compound & symmetry & case & method & remark & result \\
\hline
(CH$_3$)$_3$CNH$_2$* on Ru(0001) at an acac precoverage of 2.5 nm⁻² & - & 1.59 nm² cell, acac: acetylacetonate & r2SCAN+rVV10//rev-vdW-DF2 & the same calculation in rev-vdW-DF2 missed its lab check on clean surfaces; the clean surface's cell may differ in width & change in adsorption energy from the clean surface (positive if weaker) 0.56 eV \\
Si adatom on Al/Rh-terminated RhAl(110) & - & - & optB88-vdW//rev-vdW-DF2 & the same calculation in rev-vdW-DF2 missed its lab check & formation energy (against SiH4(g) and H2(g)) -0.34 eV \\
hydroxylated monoclinic ZrO2(-111), with 4.5 bridging OH per nm² & - & tetrakis(dimethylamido)hafnium adsorbed on a full inhibitor layer of trimethoxy(propyl)silane (bound by Si(nPr)(OMe)3 + H* → SiC5H13O2* + CH4O; 2.3 per nm²), less one molecule per cell,, 1.33 nm² cell & rev-vdW-DF2//r2SCAN+rVV10 & not checked against measurements & molecular adsorption energy (negative if bound) -1.63 eV \\
InGaZnO$_4$ in the amorphous state & - & O atom (neighbours Ga at 1.82 Å (which has 4 O), Ga at 1.84 Å (4 O), Ga at 2.01 Å (5 O); 2.35 Å from the defect) at interstitial H (charge -1; as H on metal; nearest metals In at 1.7 Å, Ga at 1.9 Å, Ga at 2.9 Å, In at 3.4 Å and In at 3.5 Å) & HSE06 ΔSCF on r2SCAN geometries & not checked against measurements; a learned potential made the glass; usually not the lowest form at this charge; without the cell's charged background, about 0.2 eV higher per unit of positive charge & core-level O 1s binding-energy shift (relative to its element's mean in the defect-free film) -0.18 eV \\
neutral Tc atom interacting with a neutral Te atom in vacuum & - & lowest electronic state found, positive if the Te end is positive & scalar-relativistic r2SCAN & - & dipole moment (1.4 Å apart) 1.18 D; dipole moment (1.5 Å apart) 0.13 D; dipole moment (1.6 Å apart) -0.24 D; dipole moment (1.8 Å apart) -1.84 D; dipole moment (2 Å apart) -2.59 D; dipole moment (2.2 Å apart) -3.33 D \\
LaPdCd & P-62m & r2SCAN structure & HSE06 + Boltzmann transport with a constant mean free path & not checked against measurements & transverse orbital magnetoresistance Δρ/ρ (averaged over three axes, with field times mean free path at 100 T nm) 3.2 %; transverse orbital magnetoresistance Δρ/ρ (averaged over three axes, with field times mean free path at 1000 T nm) 68 %; longitudinal orbital magnetoresistance Δρ/ρ (averaged over three axes, with field times mean free path at 100 T nm) 1.5 %; longitudinal orbital magnetoresistance Δρ/ρ (averaged over three axes, with field times mean free path at 1000 T nm) 28 % \\
the aqueous cleavage of the Al-O bond of Al(OH)F(H2O)-OAl(OH)2(H2O) (a cluster model of Al2O3) by HCl & - & 3 further explicit waters, etchant at 1 mol/L, its parts already together, a path on which the metal first binds the new group & ωB97M-V/C-PCM//B3LYP-D4 & this method missed its lab check; the metal has fewer neighbors than in many solids, so may react far more easily than its film; the metal may hold too few waters; ωB97M-V's barriers on metals are below measured ones; forms with a further bridge, which can be much lower, were left out & Gibbs energy barrier at 25 °C (largest rise from the reactants or any minimum reached first) 86.1 kJ/mol; log10 of the Eyring rate per bond in s⁻¹ (25 °C, 1 mol/L of preassociated etchant) -2.3 \\
c-Si & - & Fe interstitial defect (Fe$_{\mathrm{i}}$), charge 0, spin 1, about Td symmetry, nucleus: Si with 4 Si at 2.36 Å, 6.09 Å from the atom with the most spin, mean of 24 alike & PBEsol on HSE06 geometries & the isotropic part lacks core polarization & isotropic ²⁹Si hyperfine coupling a 0.35 MHz; axial ²⁹Si hyperfine coupling b (A∥ = a + 2b) -0.27 MHz \\
β-phase Si$_3$N$_4$(0001) with surface group densities of 6.0 nm⁻² (NH$_2$) and 6.0 nm⁻² (NH) & - & reaction N-H* + BCl3 → N-BCl2* + HCl (first ligand exchange), 1.50 nm² cell & transition-state theory on r2SCAN+rVV10 & this method missed its lab check on barriers; the saddle may be that of another motion & log10 of the rate constant of crossing the barrier in s⁻¹ (from the adsorbed state, 100 °C) 0.9; log10 of the rate constant of crossing the barrier in s⁻¹ (from the adsorbed state, 200 °C) 3.4; log10 of the rate constant of crossing the barrier in s⁻¹ (from the adsorbed state, 300 °C) 5.1; log10 of the rate constant of crossing the barrier in s⁻¹ (from the adsorbed state, 400 °C) 6.3 \\
pristine Cu(111) & - & O atom (bonded to 3 Cu of the surface) of reacted HO2 (split into OH (on Cu) and O (on Cu)), coverage 1.14 per nm² & PBEsol ΔSCF on r2SCAN+rVV10 geometries & other products may be lower & core-level O 1s binding energy (from the Fermi level, calibrated to one measured line) 528.99 eV \\
Ta(NH$_2$)(HI)I adsorbate on an ε-TaN(10$\bar{1}$1) slab with N termination & - & - & r2SCAN+rVV10//rev-vdW-DF2 & the same calculation in rev-vdW-DF2 missed its lab check; some starts fell apart, so it may be short-lived & formation energy (against Ta(s), HI(g), NH3(g) and H2(g)) -4.22 eV \\
fluorinated (111) facet of bixbyite In$_2$O$_3$ carrying 3.4 F per square nanometre & - & reaction In* + 3 F* + CH4(g) → In vacancy + InF2(CH3)(g) + HF(g) at a top In atom (originally bonded to 3 O and 3 F), 1.78 nm² cell & ωB97M-V//r2SCAN+rVV10 & r2SCAN+rVV10 missed its lab check on which materials etch & overall reaction energy per atom removed 7.02 eV \\
SiC & P63mc & C on Si's site at the quadruple Shockley stacking fault (4,4) on (0001), 4H polytype, Zhdanov numbers counted towards the Si face, charge 0 & PBEsol on rescaled r2SCAN geometries (VASP) & not checked against measurements & segregation energy (on the site nearest the fault plane, negative if bound, from the bulk's cubic site) 0.042 eV; segregation energy (on the lowest site near the fault, negative if bound, from the bulk's cubic site) -0.014 eV \\
gaseous Co(allyl)(CO) & - & name: (allyl)(carbonyl)cobalt & ωB97M-V//ωB97X-D3(BJ) & the singlet is spin-contaminated, so the true gap is probably about twice this & electronic energy of the singlet relative to the triplet 0.40 eV \\
thermal ALD of TiAl on Al-terminated γ-TiAl(110) using TiF$_4$ followed by AlH(CH$_3$)$_2$ & - & doses: 10 Pa for 2 s then 100 Pa for 10 s, with 5 s purges & a mean-field microkinetic model on rev-vdW-DF2 (worse than guessing on published processes) & this model missed its lab check; some by-products' volatility is assumed; saturation is unsure, as dense layers rebuild the surface; the cycles deposit an excess of the co-reactant's metal, off the film's composition, with solid C favoured; the amount may depend on the film's assumed reach; the co-reactant alone keeps depositing its own metal; the outcome rests on a by-product's vapour pressure, which is very unsure & net Al growth per cycle (400 °C) 140 atoms/nm²; net Ti growth per cycle (400 °C) 3.3 atoms/nm² \\
IO⁻ + O dissociation channel of isolated IO$_2$⁻ & - & - & ωB97M-V//ωB97X-D3(BJ) & not checked against measurements & dissociation energy at 0 K 2.52 eV \\
gaseous Sc(SH) & - & name: (sulfanyl)scandium & ωB97X-D3(BJ) & a ground state's spin is unsure & Hirshfeld charge on the Sc atom 0.25 e; Hirshfeld charge on the sulfanyl ligand -0.25 e \\
a-HfO$_2$ (6.7 OH/nm²) & - & Si atom (bonded to 4 O, and to O of the surface) of intact adsorbed Si(OEt)4, coverage 0.84 per nm² & HSE06 ΔSCF on r2SCAN+rVV10 geometries & its lab check passed, but had no case like this; one small patch, and a learned potential made the glass; a bond of the surface opens & core-level Si 2p3/2 binding energy (from the vacuum level of the adsorbate-free surface, calibrated to one measured line) 107.68 eV \\
an isolated pair of neutral Be and Cu atoms & - & lowest electronic state found, head-on collision, by centre-of-mass energy & scalar-relativistic MP2 & not checked against measurements & distance of closest approach (at 1000 eV) 0.2947 Å; distance of closest approach (at 3000 eV) 0.1792 Å \\
the reaction CCH2CH2C* → CCH2CHC* + H* on Ir(211) & - & - & harmonic transition-state theory on optB88-vdW//rev-vdW-DF2 & the same calculation in rev-vdW-DF2 missed its lab check on barriers & log10 of the forward rate constant in s⁻¹ (200 °C) 3.1; log10 of the forward rate constant in s⁻¹ (300 °C) 4.9; log10 of the forward rate constant in s⁻¹ (400 °C) 6.1; log10 of the backward rate constant in s⁻¹ (300 °C, per site at unit coverages) 3.4 \\
the CsCl-type NiAl(110) / about 10 Å of melt-quenched TaN / CsCl-type NiAl(110) junction & - & the lowest in energy of 3 small samples, listed from the bottom up, close-packed rows parallel & DFT (r2SCAN) & this method missed its lab check; a learned potential made the glass & rigid work of separation (at the weakest rigid cut) 3.34 J/m²; relaxed work of separation (at the weakest rigid cut) 2.17 J/m²; rigid work of separation (between the lower NiAl and the TaN) 3.51 J/m²; rigid work of separation (between the TaN and the upper NiAl) 3.34 J/m² \\
amorphous In-Ga-Zn-O (In:Ga:Zn = 4:1:1) & - & O atom (bonded to 1 In, 1 Ga and 2 Zn; 2.56 Å from the defect) at an O vacancy (charge 0; the missing O was bonded to 3 In and 1 Zn; nearest metals In at 1.9 Å, In at 2.0 Å, In at 2.4 Å, Zn at 2.7 Å and Ga at 3.6 Å) & DFT (r2SCAN) & such values missed their lab check; a learned potential made the glass; it may ionize in a larger cell & quadrupole coupling C_Q of ¹⁷O -3.08 MHz; field-gradient asymmetry η 0.46 \\
gas-phase reaction [RhCl(cod)]2 → 2 RhCl(cod) & - & cod: 1,5-cyclooctadiene & PBE0-D3(BJ) & not checked against measurements & dissociation enthalpy at 298 K 225.5 kJ/mol; reaction entropy at 298 K and 1 bar 214 J/(mol K) \\
bare α-quartz SiO2(0001), closed by siloxane bridges & - & band of the rock of CH3 bonded to C (mixed with the C-C stretch of CH3 bonded to C; N-C stretch of CH2 bonded to C and N; the 3rd highest in wavenumber of 4 such; 3 modes per cell) at the reacting site after the step Hf(NEtMe)4 → Hf(NEtMe)3* + NEtMe*, 1.4 nm² cell & r2SCAN+rVV10 & such values missed their lab check in r2SCAN+rVV10; the product may have lower forms & harmonic wavenumber of the band's lowest mode 882 cm-1; harmonic wavenumber of the band's highest mode 893 cm-1 \\
ZrNiAl-type LaPdSn & - & r2SCAN structure & r2SCAN + Boltzmann transport with a constant mean free path & not checked against measurements & transverse orbital magnetoresistance Δρ/ρ (averaged over three axes, with field times mean free path at 100 T nm) 1.0 %; transverse orbital magnetoresistance Δρ/ρ (averaged over three axes, with field times mean free path at 1000 T nm) 57 %; longitudinal orbital magnetoresistance Δρ/ρ (averaged over three axes, with field times mean free path at 100 T nm) 0.10 %; longitudinal orbital magnetoresistance Δρ/ρ (averaged over three axes, with field times mean free path at 1000 T nm) 1.9 % \\
Hf$_{0.5}$Zr$_{0.5}$O$_2$ in the polar orthorhombic Pca2_1 structure with Gd replacing 6.25% and Ti replacing 3.12% of the cations, charge-balanced by vacancies on 1.56% of the O sites & - & stress-free, one quasi-random Zr15Hf14Gd2TiO63 cell, uniform polarization reversal with the polar and spacer layers swapping roles & DFT (r2SCAN) & the same calculation in r2SCAN+rVV10 missed its lab check; real films switch at far lower fields & intrinsic coercive field from the path's steepest slope (forward) 9.1 MV/cm; intrinsic coercive field from the path's steepest slope (backward) 7.2 MV/cm \\
Ga vacancy with added 3 H near the interface of amorphous HfO$_2$ on amorphous InGa$_3$Zn$_2$O$_8$ & - & 3.0 Å into the amorphous InGa3Zn2O8 from interface 1 & TASK & one site in one model; a metastable level in HSE06; includes a wider rearrangement of the stack; an unsure charge correction; the same calculation in HSE06 missed its lab check & transition level above valence band of amorphous InGa3Zn2O8 (+3/+2) 0.70 eV; transition level above valence band of amorphous InGa3Zn2O8 (+2/0) 0.57 eV \\
B2 NiAl & - & - & DFT (r2SCAN) & not checked against measurements & ballistic conductance per area (across the (001) plane) 0.984 ×10¹⁵ S/m²; ballistic conductance per area (across the (110) plane) 1.03 ×10¹⁵ S/m²; ballistic conductance per area (across the (111) plane) 1.08 ×10¹⁵ S/m²; ballistic conductance per area (mean over all planes) 1.03 ×10¹⁵ S/m² \\
initially bare Al(111), after adsorbing 29.0 H per nm² & - & reaction H(g) → H(surface), 0.83 nm² cell & RPBE//r2SCAN+rVV10 & r2SCAN+rVV10 missed its lab check; a rebuilt layer, which a real surface needn't reach & mean reaction energy (from zero up to this coverage) -2.09 eV \\
gas-phase addition pathway from MoO$_2$Br$_2$ + Si$_2$H$_6$ to MoO(SiH$_3$O)(SiH$_3$)Br$_2$ & - & - & r2SCAN-D4//ωB97X-D3(BJ) & not checked against measurements & reaction enthalpy at 298 K -44.4 kJ/mol \\
ReAl12 & Im-3 & r2SCAN structure & DFT (r2SCAN) & - & mean Fermi velocity 7.82 ×10⁵ m/s \\
the gas-phase dissociative ionization e⁻ + AsCl2(NHMe) → AsCl2⁺ + NHMe + 2 e⁻ & - & - & CCSD(T)//ωB97X-D3(BJ) & not checked against measurements & thermochemical threshold energy at 0 K 11.45 eV \\